Simulation summary

With rev-vdW-DF2//r²SCAN+rVV10, we obtain for the etch step (*Si)3SiCl + Br2(g) → (*Si)2SiBrCl + *SiBr (Br2 breaking the Si-Si back bond) on Si(111), with one Cl on each top Si atom (1.15 nm² cell) (remark: not checked against measurements; an adsorbed atom ends beneath the surface) an energy change of reaction from isolated reactants to product, best site found of 2.35 eV.

Calculations on an O atom (neighbours Ga at 1.93 Å (which has 4 O), Ga at 1.93 Å (4 O), Zn at 1.99 Å (4 O), Zn at 2.20 Å (4 O); 2.36 Å from the defect) at an O vacancy (charge +2; the missing O was bonded to 1 In, 2 Ga and 1 Zn; nearest metals In at 2.2 Å, Ga at 2.3 Å, Ga at 2.3 Å, Zn at 2.4 Å and Ga at 3.2 Å) in amorphous oxide with a metal composition of In:Ga:Zn = 1:2:1 (broadened by 1 eV, energy scale aligned to the experimental peak of ZnO) with r²SCAN with half a core hole (remark: not checked against measurements; a learned potential made the glass; includes a lasting rearrangement of the glass) yield an absorption cross-section at the only O K-edge peak of 1.82 Mb.

With r²SCAN+rVV10, we obtain for Hf0.5Zr0.5O2 (polar orthorhombic, No. 29) doped with La and Ta on 6.25% and 6.25% of the cation sites respectively (uniform switching with polar-spacer interchange, (001) film, ε_biax = +2%, one quasirandom Hf14Zr14La2Ta2O64 cell) a saddle-point volume per cation site of 35.50 Å³ and a theoretical E_gap (at the transition state) of 4.28 eV.

With GGA-PBEsol, we obtain for H diffusion along the Σ13 (320)[001] symmetric tilt grain boundary in fcc Cu (remark: the same calculation in r2SCAN missed its lab check) an activation energy for diffusion along [001] (including any defect formation energy) of 0.29 eV, an activation energy for diffusion along [2-30] (including any defect formation energy) of 0.68 eV, an activation energy in the easiest direction minus the bulk value of -0.11 eV and a Qgb,min − Q_bulk + E_seg of -0.37 eV.